DFT results

According to PBE0-D3(BJ)/SMD//B3LYP-D4, HF-promoted Si–N hydrolysis of the silicon nitride model cluster Si(NHSiH3)2F-NHSiH3 in water (3 extra explicit H2O, [etchant] = 1 M, associative pathway) (remark: this method missed its lab check) has a Gibbs energy of the reactant complex relative to the separated reactants (25 °C) of 27.0 kJ/mol, a Gibbs energy of the first transition state relative to the separated reactants (Si-O forms, 25 °C) of 56.9 kJ/mol, a Gibbs energy of the first intermediate relative to the separated reactants (adduct, 25 °C) of 47.5 kJ/mol, a Gibbs energy of the second transition state relative to the separated reactants (2 H transfers, 25 °C) of 55.9 kJ/mol, a Gibbs energy of the second intermediate relative to the separated reactants (adduct, 25 °C) of 23.4 kJ/mol and a Gibbs energy of the third intermediate relative to the separated reactants (adduct, 25 °C) of 25.1 kJ/mol.
At the PBE0-D3(BJ)/SMD//B3LYP-D4 level, neutral aqueous hydrolysis of Ge(GeH3)2(OH)–SiH3 (a cluster mimicking SiGe) at the Ge–Si bond (adduct-free direct route in pure H₂O, 3 explicit waters in addition to the reactants) (remark: this method missed its lab check) shows a Gibbs energy of the reactant complex relative to the separated reactants (25 °C) of 10.5 kJ/mol, a Gibbs energy of the transition state relative to the separated reactants (Ge-O forms, Ge-Si breaks and H transfer, 25 °C) of 162.0 kJ/mol and a Gibbs energy of the product complex relative to the separated reactants (25 °C) of 13.0 kJ/mol.
At the LC-ωPBE-D3(BJ)/SMD//B3LYP-D4 level, the Ge(GeH3)F2-GeH3 + HO2⁻ reaction (aqueous Ge-Ge oxidation, cluster model of Ge) (1 M etchant, +3 explicit H2O, multi-step oxidation) (remark: this method missed its lab check) shows a Gibbs energy of the reactant complex relative to the separated reactants (25 °C) of 16.5 kJ/mol, a Gibbs energy of the intermediate relative to the separated reactants (adduct, 25 °C) of -22.1 kJ/mol, a Gibbs energy of the second transition state relative to the separated reactants (Ge-O forms, Ge-Ge breaks, O-O breaks and H transfer, 25 °C) of 81.3 kJ/mol and a Gibbs energy of the product complex relative to the separated reactants (25 °C) of -414.7 kJ/mol.
At the ωB97M-V/SMD//B3LYP-D4 level, the aqueous cleavage of the Si-O bond of SiF2-O in the ring SiF2O(SiH2O) (a cluster model of strained SiO2) by water (3 additional explicit water molecules, pure water, associative mechanism) (remark: this method missed its lab check) shows a Gibbs energy of the reactant complex relative to the separated reactants (25 °C) of 25.7 kJ/mol, a Gibbs energy of the first intermediate relative to the separated reactants (adduct, 25 °C) of -31.7 kJ/mol, a Gibbs energy of the second intermediate relative to the separated reactants (adduct, 25 °C) of -38.7 kJ/mol and a Gibbs energy of the product complex relative to the separated reactants (25 °C) of -110.5 kJ/mol.
At the ωB97M-V/SMD//B3LYP-D4 level, Si-O bond breaking by HF(aq) plus H3O⁺(aq) in SiO2 modeled as a Si(OSiH3)2Cl-OSiH3 cluster (with 3 extra water molecules treated explicitly, 1 mol L⁻¹ preassembled etchant, via an associative pathway) (remark: this method missed its lab check) shows a Gibbs energy of the reactant complex relative to the separated reactants (25 °C) of 43.9 kJ/mol, a Gibbs energy of the first transition state relative to the separated reactants (Si-F forms and H transfer, 25 °C) of 68.7 kJ/mol, a Gibbs energy of the first intermediate relative to the separated reactants (adduct, 25 °C) of 55.8 kJ/mol, a Gibbs energy of the second intermediate relative to the separated reactants (adduct, 25 °C) of 50.2 kJ/mol and a Gibbs energy of the product complex relative to the separated reactants (25 °C) of 28.1 kJ/mol.
According to LC-ωPBE-D3(BJ)/SMD//B3LYP-D4, the aqueous oxidation of the Ga-Sb bond of GaCl2(H2O)-SbH2 (a cluster model of GaSb) by H2O2 (3 further explicit waters, etchant at 1 mol/L, multistep oxidation) (remark: this method missed its lab check; includes the metal's uptake of water; the metal may hold too few waters) has a Gibbs energy of the reactant complex relative to the separated reactants (25 °C) of 6.1 kJ/mol, a Gibbs energy of the first transition state relative to the separated reactants (Sb-O forms, O-O breaks and 4 H transfers, 25 °C) of 125.0 kJ/mol, a Gibbs energy of the intermediate relative to the separated reactants (with the bond whole and no new group other than water on the metal after the oxidant has split, 25 °C) of -277.9 kJ/mol, a Gibbs energy of the second transition state relative to the separated reactants (Ga-O forms and Ga-Sb breaks, 25 °C) of -265.8 kJ/mol and a Gibbs energy of the product complex relative to the separated reactants (25 °C) of -346.0 kJ/mol.
According to ωB97M-V/SMD//B3LYP-D4, the aqueous cleavage of the Si-Si bond of SiH2(OH)-Si(GeH3)3 (a cluster model of SiGe) by OH⁻ (3 further explicit waters, etchant at 1 mol/L, associative path) (remark: this method missed its lab check) has a Gibbs energy of the reactant complex relative to the separated reactants (25 °C) of -10.8 kJ/mol, a Gibbs energy of the first transition state relative to the separated reactants (Si-O forms, 25 °C) of 39.8 kJ/mol, a Gibbs energy of the first intermediate relative to the separated reactants (adduct, 25 °C) of 9.9 kJ/mol, a Gibbs energy of the second intermediate relative to the separated reactants (with the bond broken and a new group on the center, 25 °C) of -37.5 kJ/mol, a Gibbs energy of the third transition state relative to the separated reactants (H transfer, 25 °C) of -17.0 kJ/mol and a Gibbs energy of the product complex relative to the separated reactants (25 °C) of -97.6 kJ/mol.
According to r2SCAN-D4/SMD//B3LYP-D4, the aqueous Al(OH)2(H2O)-NHAl(OH)2(H2O) + F⁻ reaction (Al–N cleavage, AlN cluster model) (3 added explicit waters, c(etchant) = 1 mol/L, via initial addition of the new group to the metal) (remark: this method missed its lab check; includes the metal's uptake of water; the metal may hold too few waters; forms with a further bridge, which can be much lower, were left out) has a Gibbs energy of the reactant complex relative to the separated reactants (25 °C) of -12.1 kJ/mol, a Gibbs energy of the first transition state relative to the separated reactants (Al-F forms and 2 H transfers, 25 °C) of 12.6 kJ/mol, a Gibbs energy of the intermediate relative to the separated reactants (with the bond whole and a new group other than water on the metal, 25 °C) of -38.9 kJ/mol, a Gibbs energy of the second transition state relative to the separated reactants (Al-N breaks, 25 °C) of 10.4 kJ/mol and a Gibbs energy of the product complex relative to the separated reactants (25 °C) of -74.2 kJ/mol.
According to ωB97M-V/C-PCM//B3LYP-D4, Sn–O bond cleavage in the tin silicate cluster model Sn(OH)3–OSi(OH)3 by aqueous H2O2 with the reagent's O–O bond left intact (3 added explicit waters, c(etchant) = 1 mol/L, via initial addition of the new group to the metal) (remark: this method missed its lab check; includes the metal's uptake of water; the metal may hold too few waters; forms with a further bridge, which can be much lower, were left out) has a Gibbs energy of the reactant complex relative to the separated reactants (25 °C) of -45.1 kJ/mol, a Gibbs energy of the first transition state relative to the separated reactants (Sn-O forms, 25 °C) of -21.0 kJ/mol, a Gibbs energy of the first intermediate relative to the separated reactants (with the bond whole and a new group other than water on the metal, 25 °C) of -37.8 kJ/mol, a Gibbs energy of the second transition state relative to the separated reactants (2 H transfers, 25 °C) of -5.1 kJ/mol, a Gibbs energy of the second intermediate relative to the separated reactants (with the bond whole and a new group other than water on the metal, 25 °C) of -25.0 kJ/mol and a Gibbs energy of the third transition state relative to the separated reactants (Sn-O breaks, 25 °C) of 5.8 kJ/mol.
According to LC-ωPBE-D3(BJ)/SMD//B3LYP-D4, the wet-etch step in which aqueous HF2⁻ breaks the Si-N bond of the SiCN cluster model Si(NH2)3-N(CH3)2 (3 extra explicit H2O, [etchant] = 1 M, associative pathway) (remark: this method missed its lab check) has a Gibbs energy of the reactant complex relative to the separated reactants (25 °C) of 5.3 kJ/mol, a Gibbs energy of the first transition state relative to the separated reactants (Si-F forms, 25 °C) of 24.7 kJ/mol, a Gibbs energy of the intermediate relative to the separated reactants (adduct, 25 °C) of -20.7 kJ/mol, a Gibbs energy of the second transition state relative to the separated reactants (Si-N breaks, 25 °C) of -9.5 kJ/mol and a Gibbs energy of the product complex relative to the separated reactants (25 °C) of -31.9 kJ/mol.
At the ωB97M-V/SMD//B3LYP-D4 level, the aqueous cleavage of the Si-O bond of Si(OH)2-O in the ring Si(OH)2O(Si(OH)2O)2 (a cluster model of strained SiO2) by water (helped by H3PO4) (3 extra explicit H2O, [etchant] = 1 M, associative pathway) (remark: this method missed its lab check) shows a Gibbs energy of the reactant complex relative to the separated reactants (25 °C) of 16.8 kJ/mol, a Gibbs energy of the first transition state relative to the separated reactants (Si-O forms, 25 °C) of 36.1 kJ/mol, a Gibbs energy of the intermediate relative to the separated reactants (adduct, 25 °C) of 35.6 kJ/mol, a Gibbs energy of the second transition state relative to the separated reactants (Si-O breaks and 3 H transfers, 25 °C) of 72.2 kJ/mol and a Gibbs energy of the product complex relative to the separated reactants (25 °C) of 29.1 kJ/mol.
At the ωB97M-V/SMD//B3LYP-D4 level, HF attack on a ZrF3-OZr(OH)3 cluster representing ZrO2 with Zr–O bond rupture in aqueous medium (3 added explicit waters, c(etchant) = 1 mol/L, via initial addition of the new group to the metal) (remark: this method missed its lab check; includes the metal's uptake of water; the metal may hold too few waters; forms with a further bridge, which can be much lower, were left out) shows a Gibbs energy of the reactant complex relative to the separated reactants (25 °C) of -91.5 kJ/mol, a Gibbs energy of the first transition state relative to the separated reactants (Zr-F forms and H transfer, 25 °C) of -64.0 kJ/mol, a Gibbs energy of the intermediate relative to the separated reactants (with the bond whole and a new group other than water on the metal, 25 °C) of -150.7 kJ/mol, a Gibbs energy of the second transition state relative to the separated reactants (Zr-O breaks, 25 °C) of -93.7 kJ/mol and a Gibbs energy of the product complex relative to the separated reactants (25 °C) of -101.8 kJ/mol.
According to ωB97M-V/C-PCM//B3LYP-D4, the acidic hydrolysis of the SiC or SiCO cluster model Si(OH)3-CH2CH2SiH3 at its Si–C bond by H3O⁺ in the aqueous phase (reactants plus 3 explicit H2O, etchant conc. 1 M, dissociative mechanism) (remark: this method missed its lab check; probably too high, as the hydronium must stay beside the bond) has a Gibbs energy of the reactant complex relative to the separated reactants (25 °C) of 23.6 kJ/mol, a Gibbs energy of the first transition state relative to the separated reactants (Si-C breaks and 2 H transfers, 25 °C) of 191.9 kJ/mol, a Gibbs energy of the intermediate relative to the separated reactants (with the bond broken and nothing in its place, 25 °C) of 103.3 kJ/mol and a Gibbs energy of the product complex relative to the separated reactants (25 °C) of -46.5 kJ/mol.
At the r2SCAN-D4/SMD//B3LYP-D4 level, the reaction in water of the HF2⁻ anion with the silicon nitride model compound Si(NH2)3-NHSi(NH2)3 to break the Si–N bond (3 extra explicit H2O, [etchant] = 1 M, associative pathway) (remark: this method missed its lab check) shows a Gibbs energy of the reactant complex relative to the separated reactants (25 °C) of -0.5 kJ/mol, a Gibbs energy of the first transition state relative to the separated reactants (Si-F forms, 25 °C) of 18.8 kJ/mol, a Gibbs energy of the first intermediate relative to the separated reactants (adduct, 25 °C) of -35.9 kJ/mol, a Gibbs energy of the second intermediate relative to the separated reactants (adduct, 25 °C) of 12.0 kJ/mol, a Gibbs energy of the third transition state relative to the separated reactants (H transfer, 25 °C) of 10.7 kJ/mol and a Gibbs energy of the third intermediate relative to the separated reactants (adduct, 25 °C) of -8.7 kJ/mol.
At the ωB97M-V/C-PCM//B3LYP-D4 level, the aqueous cleavage of the B-N bond of B(NH2)(OH)-NHB(NH2)2 (a cluster model of boron nitride) by acid hydrolysis with H3O⁺ (3 extra explicit H2O, [etchant] = 1 M, associative pathway) (remark: this method missed its lab check) shows a Gibbs energy of the reactant complex relative to the separated reactants (25 °C) of -9.5 kJ/mol, a Gibbs energy of the first transition state relative to the separated reactants (B-O forms, 25 °C) of 10.1 kJ/mol, a Gibbs energy of the first intermediate relative to the separated reactants (adduct, 25 °C) of -0.3 kJ/mol, a Gibbs energy of the second transition state relative to the separated reactants (2 H transfers, 25 °C) of 4.6 kJ/mol, a Gibbs energy of the second intermediate relative to the separated reactants (adduct, 25 °C) of -37.2 kJ/mol and a Gibbs energy of the third transition state relative to the separated reactants (3 H transfers, 25 °C) of 17.0 kJ/mol.
According to ωB97M-V/C-PCM//B3LYP-D4, the aqueous cleavage of the Si-N bond of SiCl(OH)2-NHSiH3 (a cluster model of nitride with leftover Cl) by water (3 further explicit waters, in pure water, associative path) (remark: this method missed its lab check) has a Gibbs energy of the reactant complex relative to the separated reactants (25 °C) of 7.9 kJ/mol, a Gibbs energy of the first transition state relative to the separated reactants (Si-O forms, 25 °C) of 38.6 kJ/mol, a Gibbs energy of the first intermediate relative to the separated reactants (adduct, 25 °C) of 23.9 kJ/mol, a Gibbs energy of the second intermediate relative to the separated reactants (adduct, 25 °C) of 60.5 kJ/mol, a Gibbs energy of the third intermediate relative to the separated reactants (adduct, 25 °C) of -9.2 kJ/mol and a Gibbs energy of the fourth transition state relative to the separated reactants (Si-N breaks, 25 °C) of 8.3 kJ/mol.
At the r2SCAN-D4/SMD//B3LYP-D4 level, the wet-etch step in which aqueous F⁻ breaks the Ge-H bond of the germanium model cluster GeH(GeH3)2-H (4 additional explicit water molecules, 1 M etchant, direct pathway without adduct formation) (remark: this method missed its lab check) shows a Gibbs energy of the reactant complex relative to the separated reactants (25 °C) of 30.5 kJ/mol, a Gibbs energy of the transition state relative to the separated reactants (Ge-F forms, Ge-H breaks and H transfer, 25 °C) of 151.3 kJ/mol and a Gibbs energy of the product complex relative to the separated reactants (25 °C) of 47.9 kJ/mol.
According to r2SCAN-D4/SMD//B3LYP-D4, the aqueous cleavage of the Si-N bond of Si(OPO(OH)2)(OH)2-NHSiH3 (a cluster model of nitride in phosphoric acid) by HF (3 extra explicit H2O, [etchant] = 1 M, associative pathway) (remark: this method missed its lab check) has a Gibbs energy of the reactant complex relative to the separated reactants (25 °C) of -25.6 kJ/mol, a Gibbs energy of the first transition state relative to the separated reactants (Si-F forms, 25 °C) of 4.2 kJ/mol, a Gibbs energy of the intermediate relative to the separated reactants (adduct, 25 °C) of -44.1 kJ/mol, a Gibbs energy of the second transition state relative to the separated reactants (Si-N breaks, 25 °C) of -31.9 kJ/mol and a Gibbs energy of the product complex relative to the separated reactants (25 °C) of -84.9 kJ/mol.
According to ωB97M-V/SMD//B3LYP-D4, the aqueous cleavage of the Zr-O bond of ZrF3-OZr(OH)3 (a cluster model of ZrO2) by acid hydrolysis with H3O⁺ (3 further explicit waters, etchant at 1 mol/L, hydrolysis) (remark: this method missed its lab check; includes the metal's uptake of water; the metal may hold too few waters; forms with a further bridge, which can be much lower, were left out) has a Gibbs energy of the reactant complex relative to the separated reactants (25 °C) of -120.6 kJ/mol, a Gibbs energy of the transition state relative to the separated reactants (Zr-O breaks, 25 °C) of -68.0 kJ/mol and a Gibbs energy of the product complex relative to the separated reactants (25 °C) of -86.7 kJ/mol.
According to ωB97M-V/C-PCM//B3LYP-D4, neutral aqueous hydrolysis of Si(OH)3–OSi(OH)3 (a cluster mimicking SiO2) at the Si–O bond (1 further explicit water, in pure water, associative path) (remark: this method missed its lab check) has a Gibbs energy of the reactant complex relative to the separated reactants (25 °C) of 3.6 kJ/mol, a Gibbs energy of the first transition state relative to the separated reactants (Si-O forms, 25 °C) of 54.5 kJ/mol, a Gibbs energy of the intermediate relative to the separated reactants (adduct, 25 °C) of 55.2 kJ/mol, a Gibbs energy of the second transition state relative to the separated reactants (Si-O breaks and 2 H transfers, 25 °C) of 110.7 kJ/mol and a Gibbs energy of the product complex relative to the separated reactants (25 °C) of 20.3 kJ/mol.
According to DLPNO-CCSD(T)/CBS//B3LYP-D4 plus ωB97M-V/SMD solvation, aqueous-phase Si–N bond cleavage by H2O in the silicon nitride model cluster Si(NH2)F2-NHSiH3 (3 additional explicit water molecules, pure water, associative mechanism) (remark: this method missed its lab check) has a Gibbs energy of the reactant complex relative to the separated reactants (25 °C) of 22.6 kJ/mol, a Gibbs energy of the first transition state relative to the separated reactants (Si-O forms, 25 °C) of 39.7 kJ/mol, a Gibbs energy of the first intermediate relative to the separated reactants (adduct, 25 °C) of 27.6 kJ/mol, a Gibbs energy of the second transition state relative to the separated reactants (H transfer, 25 °C) of 49.9 kJ/mol, a Gibbs energy of the second intermediate relative to the separated reactants (adduct, 25 °C) of 45.5 kJ/mol and a Gibbs energy of the third intermediate relative to the separated reactants (adduct, 25 °C) of -32.3 kJ/mol.
According to LC-ωPBE-D3(BJ)/SMD//B3LYP-D4, HF2⁻-mediated W–O bond breaking with NH4⁺ participation in the WO3 model compound WO2(OH)-OWO2OH in water (microsolvated by 3 additional H2O, c(preassociated etchant) = 1 mol/L, entering ligand first adds to the metal center) (remark: this method missed its lab check; includes the metal's uptake of water; the metal may hold too few waters; forms with a further bridge, which can be much lower, were left out) has a Gibbs energy of the reactant complex relative to the separated reactants (25 °C) of -41.2 kJ/mol, a Gibbs energy of the first transition state relative to the separated reactants (W-F forms, 25 °C) of -2.6 kJ/mol, a Gibbs energy of the first intermediate relative to the separated reactants (with the bond whole and a new group other than water on the metal, 25 °C) of -45.6 kJ/mol, a Gibbs energy of the second transition state relative to the separated reactants (W-F forms and H transfer, 25 °C) of -32.9 kJ/mol, a Gibbs energy of the second intermediate relative to the separated reactants (with the bond whole and a new group other than water on the metal, 25 °C) of -79.0 kJ/mol and a Gibbs energy of the third transition state relative to the separated reactants (W-O breaks, 25 °C) of -30.5 kJ/mol.
At the ωB97M-V/C-PCM//B3LYP-D4 level, HF attack on a SiF3-SnH3 cluster representing SiGeSn with Si–Sn bond rupture in aqueous medium (3 extra explicit H2O, [etchant] = 1 M, associative pathway) (remark: this method missed its lab check) shows a Gibbs energy of the reactant complex relative to the separated reactants (25 °C) of 28.1 kJ/mol, a Gibbs energy of the first transition state relative to the separated reactants (Si-F forms and 2 H transfers, 25 °C) of 43.5 kJ/mol, a Gibbs energy of the first intermediate relative to the separated reactants (adduct, 25 °C) of 22.6 kJ/mol, a Gibbs energy of the second transition state relative to the separated reactants (Si-Sn breaks, 25 °C) of 66.5 kJ/mol, a Gibbs energy of the second intermediate relative to the separated reactants (with the bond broken and a new group on the center, 25 °C) of 54.7 kJ/mol and a Gibbs energy of the third intermediate relative to the separated reactants (with the bond broken and a new group on the center, 25 °C) of 58.7 kJ/mol.
According to ωB97M-V/SMD//B3LYP-D4, HF attack on a Ge(SiH3)F2-SiH3 cluster representing SiGe with Ge–Si bond rupture in aqueous medium (3 additional explicit water molecules, 1 M etchant, direct pathway without adduct formation) (remark: this method missed its lab check) has a Gibbs energy of the reactant complex relative to the separated reactants (25 °C) of 16.8 kJ/mol, a Gibbs energy of the transition state relative to the separated reactants (Ge-F forms, Ge-Si breaks and 3 H transfers, 25 °C) of 161.0 kJ/mol and a Gibbs energy of the product complex relative to the separated reactants (25 °C) of -12.9 kJ/mol.
According to ωB97M-V/SMD//B3LYP-D4, the aqueous cleavage of the Si-Si bond of SiF2-Si on an edge of a ten-atom cage cut from silicon and capped with H, as on a (100) face (a cluster model of silicon) by HF2⁻ (3 further explicit waters, etchant at 1 mol/L, associative path) (remark: this method missed its lab check) has a Gibbs energy of the reactant complex relative to the separated reactants (25 °C) of 20.1 kJ/mol, a Gibbs energy of the first transition state relative to the separated reactants (Si-F forms, 25 °C) of 22.0 kJ/mol, a Gibbs energy of the first intermediate relative to the separated reactants (adduct, 25 °C) of -3.9 kJ/mol, a Gibbs energy of the second intermediate relative to the separated reactants (with the bond broken and a new group on the center, 25 °C) of 30.1 kJ/mol, a Gibbs energy of the third transition state relative to the separated reactants (H transfer, 25 °C) of 33.3 kJ/mol and a Gibbs energy of the product complex relative to the separated reactants (25 °C) of -125.6 kJ/mol.
At the LC-ωPBE-D3(BJ)/SMD//B3LYP-D4 level, Ge–Cl bond cleavage in Ge(OH)3-Cl by OH⁻ in aqueous solution (3 extra explicit H2O, [etchant] = 1 M, associative pathway) (remark: this method missed its lab check) shows a Gibbs energy of the reactant complex relative to the separated reactants (25 °C) of -17.5 kJ/mol, a Gibbs energy of the first intermediate relative to the separated reactants (adduct, 25 °C) of 15.4 kJ/mol, a Gibbs energy of the second intermediate relative to the separated reactants (adduct, 25 °C) of 19.8 kJ/mol and a Gibbs energy of the product complex relative to the separated reactants (25 °C) of -72.7 kJ/mol.
At the LC-ωPBE-D3(BJ)/SMD//B3LYP-D4 level, silicon–carbon bond rupture by HF together with a second HF in water for the Si(OH)3–CH3 cluster representing a low-k organosilicate (with 3 extra water molecules treated explicitly, 1 mol L⁻¹ preassembled etchant, via an associative pathway) (remark: this method missed its lab check) shows a Gibbs energy of the reactant complex relative to the separated reactants (25 °C) of 24.5 kJ/mol, a Gibbs energy of the first transition state relative to the separated reactants (Si-F forms, 25 °C) of 72.2 kJ/mol, a Gibbs energy of the intermediate relative to the separated reactants (adduct, 25 °C) of 65.5 kJ/mol, a Gibbs energy of the second transition state relative to the separated reactants (Si-C breaks and 2 H transfers, 25 °C) of 169.6 kJ/mol and a Gibbs energy of the product complex relative to the separated reactants (25 °C) of -80.5 kJ/mol.
At the ωB97M-V/SMD//B3LYP-D4 level, the aqueous Si(OH)3-OSi(OH)F2 + F⁻ reaction (Si–O cleavage, SiO2 cluster model) (3 extra explicit H2O, [etchant] = 1 M, associative pathway) (remark: this method missed its lab check) shows a Gibbs energy of the reactant complex relative to the separated reactants (25 °C) of -7.9 kJ/mol, a Gibbs energy of the first transition state relative to the separated reactants (Si-F forms, 25 °C) of 29.3 kJ/mol, a Gibbs energy of the intermediate relative to the separated reactants (adduct, 25 °C) of -2.1 kJ/mol, a Gibbs energy of the second transition state relative to the separated reactants (Si-O breaks, 25 °C) of 27.6 kJ/mol and a Gibbs energy of the product complex relative to the separated reactants (25 °C) of 4.3 kJ/mol.
At the ωB97M-V/C-PCM//B3LYP-D4 level, the aqueous oxidation of the Ge-Ge bond of GeH(GeH3)2-GeH3 (a cluster model of germanium) by HO2⁻ (3 further explicit waters, etchant at 1 mol/L, one-step oxidation) (remark: this method missed its lab check) shows a Gibbs energy of the reactant complex relative to the separated reactants (25 °C) of 29.3 kJ/mol, a Gibbs energy of the transition state relative to the separated reactants (2 Ge-O bonds form, Ge-Ge breaks and O-O breaks, 25 °C) of 110.3 kJ/mol and a Gibbs energy of the product complex relative to the separated reactants (25 °C) of -312.2 kJ/mol.
At the r2SCAN-D4/SMD//B3LYP-D4 level, the aqueous cleavage of the Ge-Si bond of Ge(OSiH3)2(SiH3)-SiH3 (a cluster model of SiGe under its native oxide) by HF2⁻ (3 further explicit waters, etchant at 1 mol/L, associative path) (remark: this method missed its lab check) shows a Gibbs energy of the reactant complex relative to the separated reactants (25 °C) of 24.3 kJ/mol, a Gibbs energy of the first intermediate relative to the separated reactants (adduct, 25 °C) of 23.6 kJ/mol, a Gibbs energy of the second intermediate relative to the separated reactants (with the bond broken and a new group on the center, 25 °C) of 131.9 kJ/mol and a Gibbs energy of the product complex relative to the separated reactants (25 °C) of -30.5 kJ/mol.
According to LC-ωPBE-D3(BJ)/SMD//B3LYP-D4, the aqueous cleavage of the In-As bond of InCl2(H2O)-AsH2 (a cluster model of InAs) by OH⁻ (3 further explicit waters, etchant at 1 mol/L, hydrolysis) (remark: this method missed its lab check; includes the metal's uptake of water; the metal may hold too few waters) has a Gibbs energy of the reactant complex relative to the separated reactants (25 °C) of -40.7 kJ/mol, a Gibbs energy of the first transition state relative to the separated reactants (3 H transfers, 25 °C) of 62.4 kJ/mol, a Gibbs energy of the intermediate relative to the separated reactants (with the bond whole and no new group other than water on the metal, 25 °C) of -2.3 kJ/mol, a Gibbs energy of the second transition state relative to the separated reactants (In-As breaks, 25 °C) of 3.5 kJ/mol and a Gibbs energy of the product complex relative to the separated reactants (25 °C) of 1.6 kJ/mol.
At the LC-ωPBE-D3(BJ)/SMD//B3LYP-D4 level, Si-O cleavage by aqueous HF/H3PO4 in a Si(OSiH3)(OH)2-OSiH3 cluster representing SiO2 (with 3 extra water molecules treated explicitly, 1 mol L⁻¹ preassembled etchant, via an associative pathway) (remark: this method missed its lab check) shows a Gibbs energy of the reactant complex relative to the separated reactants (25 °C) of 27.2 kJ/mol, a Gibbs energy of the first transition state relative to the separated reactants (Si-F forms and H transfer, 25 °C) of 63.0 kJ/mol, a Gibbs energy of the first intermediate relative to the separated reactants (adduct, 25 °C) of 47.4 kJ/mol, a Gibbs energy of the second intermediate relative to the separated reactants (adduct, 25 °C) of 42.6 kJ/mol, a Gibbs energy of the third transition state relative to the separated reactants (Si-O breaks, 25 °C) of 50.7 kJ/mol and a Gibbs energy of the product complex relative to the separated reactants (25 °C) of 29.6 kJ/mol.